{"formula": "bare (110)-oriented tantalum surface", "case": "ordered monolayer of the alcohol C8H18O (R-OH → RO* + ½ H2, R = octyl), molecular coverage 4.35 nm⁻², 1 per periodic cell", "xc": "BEEF-vdW on rev-vdW-DF2 geometries", "remark": "this kind of calculation missed its lab check; such changes were mostly too negative", "work function shift relative to the uncoated surface [eV]": -2.25}
{"formula": "As substitution for Si at the Si-terminated NiSi2(111) ∥ Ti-terminated TiN(111) CSL interface", "case": "one solute atom per 0.88 nm², with TiN strained -2.8% and -2.8% to fit a 7:12 surface-cell match at 10.9° rotation", "xc": "r²SCAN", "remark": "not checked against measurements; an idealized interface, with no sites tried inside the TiN; the conductor would break within itself first", "ΔEFS of a substitutional solute, bulk NiSi2 site to NiSi2 fracture surface (negative if bound) [eV]": -1.22}
{"formula": "subsurface interstitial S under the Nb(110) surface", "case": "1.6 S atoms/nm², most stable site up to 2.15 Å deep", "xc": "rev-vdW-DF2", "remark": "a host atom moved far off its site", "height of S relative to the top atomic plane of the clean surface [Å]": -0.42, "d_min(S–Nb) [Å]": 2.31, "S Bader charge [e]": -1.36}
{"formula": "a 2-atom Co cluster on bare Si(100), with buckled dimers (p(2×2))", "case": "lowest form found, unreacted with the surface", "xc": "HSE06+D3(BJ)//r²SCAN+rVV10", "remark": "the same calculation in r2SCAN+rVV10 missed its lab check; an atom lies within the surface; the lowest form lies wholly beneath the top layer; the intact adatom is only metastable; rests on an intact structure that is metastable against reacting with the surface", "cluster binding energy per atom vs. separated adatoms on the surface (positive = bound) [eV]": 0.71, "ΔE for detaching one adatom to infinite separation on the surface [eV]": 1.43}
{"formula": "second transition state in the aqueous cleavage of the Si-O bond of Si(OH)3-OAl(OH)2(H2O) (a cluster model of a silicate of Al) by water", "case": "3 further explicit waters, in pure water, associative path; at this point: H transfer", "xc": "B3LYP-D4/C-PCM", "length of the Si–O bond to the leaving group [Å]": 1.733, "imaginary frequency (absolute value) [cm-1]": 540}
{"formula": "amorphous InGaZnO_x (In/Ga/Zn molar ratio 5/1/3)", "case": "O atom (bonded to 1 Ga and 2 Zn at 1.81 to 2.01 Å), defect-free quenched configuration #6", "xc": "LAK on r²SCAN geometries", "remark": "such values missed their lab check; a learned potential made the glass", "NQCC C_Q for ¹⁷O [MHz]": 2.98}
{"formula": "SiBr4 + SiH2Cl2 → SiHCl2SiBr3 + HBr (silylation, gas phase)", "xc": "transition-state theory with Eckart tunneling on CCSD(T)//ωB97X-D3(BJ)", "remark": "not checked against measurements; its basis overbinds saddles with such heavy atoms, so the barrier is probably too low", "base-10 logarithm of the limiting high-pressure rate constant k∞ in cm³ molecule⁻¹ s⁻¹ at 100 °C": -51.8, "base-10 logarithm of the limiting high-pressure rate constant k∞ in cm³ molecule⁻¹ s⁻¹ at 200 °C": -43.9, "base-10 logarithm of the limiting high-pressure rate constant k∞ in cm³ molecule⁻¹ s⁻¹ at 300 °C": -38.7, "base-10 logarithm of the limiting high-pressure rate constant k∞ in cm³ molecule⁻¹ s⁻¹ at 400 °C": -35.0}
{"formula": "4H-SiC(0001) (top Si atoms each bonded to one H) after replacing 12.2 H/nm² with I", "case": "reaction H(surface) + HI(g) → I(surface) + H2(g), surface area of 0.98 nm² per cell", "xc": "RPBE//r²SCAN+rVV10", "remark": "r2SCAN+rVV10 missed its lab check on metals; a rebuilt layer, which a real surface needn't reach; on the hexagonally stacked one of this polytype's two terraces", "integral reaction energy at this coverage, averaged from zero coverage [eV]": 1.08, "ΔEr averaged over the coverage interval starting at 9.2 nm⁻² and ending at this coverage [eV]": 2.76}
{"formula": "β-Si3N4(0001) functionalized with NH2 at 6.0/nm² and NH at 6.0/nm²", "case": "band of the Si-N stretch of NH2 bonded to Si (2 modes per cell) at the reacting site before the step N-H* + SiMe3Cl → N-SiMe3* + HCl, in-plane cell area of 1.5 nm²", "xc": "r²SCAN+rVV10", "remark": "such values missed their lab check in r2SCAN+rVV10", "mean harmonic wavenumber weighted by IR intensity [cm-1]": 836, "harmonic wavenumber after deuteration (H → D) [cm-1]": 794}
{"formula": "protolytic elimination of HBr from SiBr4 + CH3SH to form SiBr3SCH3 in the gas phase", "xc": "CCSD(T)//ωB97X-D3(BJ)", "enthalpy of reaction at 298 K [kJ mol⁻¹]": 12.9}
{"formula": "an O vacancy near the interface of amorphous Al2O3 on amorphous SiO2", "case": "6.1 Å into the amorphous SiO2 from interface 1, total charge 0, reaction: among the atoms of Si-Si + HF, a step that breaks F-H and forms Si-H and Si-F", "xc": "HISS", "remark": "one path at one site in one model; a more direct path may be much lower; may include a change elsewhere in the stack; not checked against measurements", "energy of the transition state relative to the final state [eV]": 4.51}
{"formula": "antipolar orthorhombic (Pbca) Hf0.5Zr0.5O2 co-doped with 3.12 cat.% Ge and 3.12 cat.% Ti", "case": "cell and ions relaxed to zero stress, single Hf15Zr15GeTiO64 SQS cell", "xc": "LDA", "remark": "not checked against measurements", "theoretical energy band gap (counting any defect levels) [eV]": 3.07}
{"formula": "amorphous InGaZnO_x (In/Ga/Zn molar ratio 10/1/1)", "case": "O atom (bonded to 3 In; 2.68 Å from the defect) at an O vacancy holding one H (charge -1; as H on metal; the missing O was bonded to 3 In and 1 Zn; nearest metals In at 2.1 Å, In at 2.1 Å, Zn at 2.2 Å, In at 2.6 Å and Zn at 3.7 Å)", "xc": "HSE06 on r²SCAN geometries", "remark": "such values missed their lab check; a learned potential made the glass; it may ionize in a larger cell; metals trap two of the electrons, and in HSE06 such forms are almost never as stable as charge +1", "NQCC C_Q for ¹⁷O [MHz]": 5.95}
{"formula": "the reaction CH3OH* + Cl* → CH3O* + HCl* on Rh(211) precovered with 5.6 Cl per nm²", "case": "1.07 nm² cell", "xc": "rev-vdW-DF2", "remark": "this method missed its lab check on clean surfaces' barriers", "barrier height from the separately adsorbed reactants [eV]": 1.05, "reverse activation barrier from the separately adsorbed products [eV]": 0.16}
{"formula": "hydroxylated monoclinic ZrO2(-111) surface (4.5 bridging OH/nm²)", "case": "F atom (bonded to W; one of 3 alike) of intact adsorbed WF6, areal coverage of 0.75 per square nanometer", "xc": "r²SCAN ΔSCF on r²SCAN+rVV10 geometries", "remark": "not checked against measurements; a bond of the surface opens; less sure, as electrons probably drifted into a level that the hole pulls down", "F 1s binding energy shift relative to F bonded to W in gas-phase WF6 [eV]": -3.50, "F 1s core-level shift minus its initial-state part, relative to F bonded to W in gas-phase WF6 [eV]": -1.48}
{"formula": "reaction [Mn(C6H4O2)(H2O)4] + C6H4O2²⁻ ⇌ [Mn(C6H4O2)2(H2O)]²⁻ + 3 H2O in aqueous solution", "case": "ligand, in any protonation state: catecholate", "xc": "ωB97M-V/SMD//B3LYP-D4 with no outer waters", "remark": "this method missed its lab check; the method's mean absolute error on like measurements is 9.3 log units", "log₁₀ K_bind (25 °C)": 16.0, "standard Gibbs free energy change for the reaction at 25 °C [kJ mol⁻¹]": -91.1}
{"formula": "wurtzite GaN with Zn on 8.33% of the cation sites and Si on 8.33% of the cation sites", "case": "(0001) film at +2% biaxial strain, one quasi-random Ga40Zn4Si4N48 cell, uniform polarization reversal through the layered hexagonal structure", "xc": "LDA", "remark": "not checked against measurements", "energy barrier for polarization reversal [meV per formula unit]": 451.1, "ΔE between final and initial polarization states, E_final − E_initial, with dopants kept on their original sites [meV per formula unit]": 0.5, "spontaneous polarization Ps (half the switched charge along c) [μC/cm2]": 130.3}
{"formula": "O_i near the a-Al2O3/a-InGaZnO4 interface", "case": "located 2.3 Å from interface 1 within a-Al2O3, at q = +1 bonded to 1 Al + 1 In + 1 O, at q = -2 bonded to 2 Al + 1 In", "xc": "HISS", "remark": "one site in one model; includes a wider rearrangement of the stack; the defect moves or rebonds away from this site; not converged with the cell's size; its depth differs with its charge; the same calculation in HSE06 missed its lab check", "0/-2 trap level above the valence band edge of amorphous InGaZnO4 [eV]": 2.03}
{"formula": "rearranged form of bare monoclinic HfO2(001), then modified (O replaced by 2 Br: 0.9 per nm²)", "case": "recoil ejection of Br from the surface, kick along the outward normal to the Br atom, which has 1 Br-Hf bond to the surface and is outermost, 1.06 nm² cell at 0 K, one trajectory after a recoil of 6.005 eV", "xc": "r²SCAN molecular dynamics", "remark": "the fragment may still share charge with the slab where its flight was stopped", "atomic-sphere magnetic moment of the Br at t = 138.26 fs [μB]": 0.29}
{"formula": "TiCpCl adsorbed on Si/Ti-terminated C54-TiSi2(131) (axes a < b < c)", "xc": "rev-vdW-DF2", "remark": "this method missed its lab check", "energy of formation from Ti(s), CH4(g), HCl(g) and H2(g) [eV]": 0.63}
{"formula": "non-crystalline Hf2Si2O5N2", "case": "reaction Si-O + HBr → Si-Br + H-O of one molecule with one Si-O bond, one typical site, d(Si–O) = 1.68 Å, attacked Si bound to 2 O + 2 N, leaving O to 1 Si + 2 Hf, ∠(attacked–leaving–neighbor) = 92°, 127°", "xc": "r²SCAN+rVV10", "remark": "this method missed its lab check on reaction energies; a learned potential made the glass; other bonds change too; the search is unsure in glasses with a metal; the molecule falls apart with no barrier; the attacked bond doesn't fully break", "net reaction energy E_rxn (reference: molecule in vacuum and empty glass matrix, negative values favorable) [eV]": 0.87}
{"formula": "MoOF4(ads) → MoOF3(ads) + F(ads) on Mo(110) at a B precoverage of 23.2 nm⁻²", "case": "in-plane cell area 1.12 nm²", "xc": "harmonic transition-state theory on optB88-vdW//rev-vdW-DF2", "remark": "the same calculation in rev-vdW-DF2 missed its lab check on clean surfaces' barriers; DFT didn't follow the whole path; may be too fast, as any rise to the separated fragments isn't counted", "lg(k_fwd/s⁻¹) at 200 °C": 10.7, "lg(k_fwd/s⁻¹) at 300 °C": 10.9, "lg(k_fwd/s⁻¹) at 400 °C": 11.1, "log10 of the reaction probability per gas-surface collision at 300 °C": -0.2}
{"formula": "Mn_Al substitutional defect at the coincidence-site interface of NiAl(110) and Ta-terminated WC-structured TaN(0001)", "case": "one solute atom per 1.51 nm², with TaN strained 1.5% and -0.6% to fit a 13:20 surface-cell match at 16.1° rotation", "xc": "r²SCAN", "remark": "not checked against measurements; an idealized interface, with no sites tried inside the TaN; the host has moments that may be an artifact; the conductor would break within itself first", "ΔEFS of a substitutional solute, bulk NiAl site to NiAl fracture surface (negative if bound) [eV]": 0.01}
{"formula": "C_Si substitutional defect near the nitrided SiO2/4H-SiC(11-20) interface", "case": "4H-SiC side of interface 1, depth 3.7 Å, site with 4 C neighbors", "xc": "HSE", "remark": "one site in one model", "net spin polarization N↑ − N↓ in charge state +1 [μB]": 1, "length of the shortest bond formed by the C atom, with C, in the +1 charge state [Å]": 1.513, "intrinsic atomic orbital (IAO) partial charge of C in charge state +1 [e]": 0.18, "maximum on-site spin moment from Hirshfeld partitioning, on C, charge state +1 [μB]": 0.57}
{"formula": "bare MgO(100)", "case": "C atom (bonded to 2 F and C) of intact adsorbed hexafluorobutadiene, coverage 0.71 per nm²", "xc": "r²SCAN on r²SCAN+rVV10 geometries", "remark": "at best metastable, as a reacted form is lower; less sure, as electrons probably drifted into a level that the hole pulls down", "QTAIM charge of C in the presence of the core hole, including the hole's charge [e]": 0.26, "screening electrons gained by the adsorbate with the core hole (Bader count, which overstates charge transfer)": 0.17}
{"formula": "Br atom transfer from adsorbed SiBrI3 to the Si-terminated Mo5Si3(110) surface, leaving SiI3*", "xc": "rev-vdW-DF2", "remark": "this method missed its lab check", "barrier height from the adsorbed reactant to the transition state [eV]": 0.39, "apparent activation barrier, referenced to the gas-phase reactant [eV]": -2.21}
{"formula": "pristine AlN(10-10)", "case": "C atom (bonded to O and 2 C) of intact adsorbed hexafluoroacetylacetone (enol), areal coverage of 1.08 per square nanometer", "xc": "r²SCAN ΔSCF on r²SCAN+rVV10 geometries", "remark": "its lab check passed, but had no case like this; at best metastable, as a reacted form is lower; less sure, as electrons probably drifted into a level that the hole pulls down", "C 1s BE (vs. E_vac of the adsorbate-free surface, one-point calibration to experiment) [eV]": 291.81}
{"formula": "interstitial H near the interface of amorphous La2O3 on amorphous HfO2", "case": "0.7 Å into the amorphous La2O3 from interface 1, bonded to 1 O at charge +1, bonded to 1 Hf + 2 La at charge -1", "xc": "HSE", "remark": "one site in one model; a metastable level; not converged with the cell's size; this method missed its lab check; includes rebonding", "vertical CTL (0 → -1) referenced to the VBM of a-La2O3 [eV]": 3.63, "E_relax after vertical transition (0 → -1) [eV]": 2.55, "vertical CTL (-1 → 0) referenced to the VBM of a-La2O3 [eV]": -0.12, "E_relax after vertical transition (-1 → 0) [eV]": 1.20, "mass-weighted displacement ΔQ between charge states 0 and -1 [amu^½ Å]": 12.8}
{"formula": "gaseous Al(OiPr)2", "case": "name: diisopropoxoaluminium", "xc": "G0W0@ωB97X-D3(BJ)//ωB97X-D3(BJ)", "remark": "not checked against measurements", "negative of the energy of occupied level 1 relative to vacuum, counted from the highest, degenerate levels grouped [eV]": 8.2, "negative of the energy of occupied level 2 relative to vacuum, counted from the highest, degenerate levels grouped [eV]": 10.2, "negative of the energy of occupied level 3 relative to vacuum, counted from the highest, degenerate levels grouped [eV]": 10.7, "negative of the energy of occupied level 4 relative to vacuum, counted from the highest, degenerate levels grouped [eV]": 11.1, "negative of the energy of occupied level 5 relative to vacuum, counted from the highest, degenerate levels grouped [eV]": 12.8, "negative of the energy of occupied level 6 relative to vacuum, counted from the highest, degenerate levels grouped [eV]": 13.2}
{"formula": "C-type yttria", "case": "Si(Y)–O(i) center, charge +1, C1 symmetry, local vibrational mode: the highest of 5, mainly a stretch of O-O", "xc": "RPBE at r²SCAN's lattice", "remark": "its lab check passed, but had no case like this", "harmonic wavenumber [cm-1]": 900}
{"formula": "amorphous In-Ga oxide (In:Ga = 2:1)", "case": "O atom (neighbours Ga at 1.92 Å (which has 5 O), In at 2.09 Å (5 O), In at 2.18 Å (6 O)), defect-free, quenched sample 4, 1 eV broadening, energy scale calibrated to ZnO's measured peak", "xc": "LAK with a full core hole on r²SCAN geometries", "remark": "such values missed their lab check; a learned potential made the glass", "O K-edge absorption onset at a cross section of 0.25 Mb [eV]": 531.39, "E_centroid (O K-edge XAS, 528–548 eV) [eV]": 538.28, "photon energy of the 1st of 2 absorption maxima at the oxygen K edge [eV]": 534.1, "hν at the 2nd of 2 O K-edge absorption maxima [eV]": 538.8}
{"formula": "(Li, Zr)-codoped w-GaN with Li on 8.33% and Zr on 16.7% of cation sites", "case": "0 GPa, one Ga36Zr8Li4N48 quasirandom supercell, lowest of the unconstrained ferroelectric switching paths found, 48 formula units", "xc": "LDA", "remark": "not checked against measurements", "energy barrier for polarization reversal [meV per formula unit]": 82.4}